Formula  Space group  Method  Result
C1 Ga1 Ta1  I4/mmm, no. 139  r2SCAN  magnetic moment 0.00 μB/atom
Ag1 Pt3 Ti2  P4/mmm, no. 123  r2SCAN  volume 15.6 Å³/atom